DFT results

At the BEEF-vdW level, a (112̄0) slab of SrNiH₆ [No. 166] (4.7 Å film) shows a CBM depth below vacuum of 3.18 eV.